Calculated properties

wurtzite Al0.67Sc0.33N with Zn on 4.17% of the cation sites and Hf on 4.17% of the cation sites, stress-free, one quasi-random Al28Sc16Hf2Zn2N48 cell, single domain by r2SCAN+rVV10 (remark: not checked against measurements) -> piezoelectric constant e33 2.70 C/m², piezoelectric constant e31 -0.74 C/m², piezoelectric constant e15 -0.24 C/m², piezoelectric constant e31,f of a clamped film -2.66 C/m²
polar orthorhombic (Pca21) ZrO2 with Gd on 6.25% of the cation sites and compensating vacancies on 1.56% of the O sites, (111) film at -1% biaxial strain, one quasi-random Zr30Gd2O63 cell, single domain, axis 1 the long one and 3 along the polarization as counted from fluorite by PBEsol (remark: not checked against measurements; functionals disagree widely) -> piezoelectric constant e33 -1.23 C/m²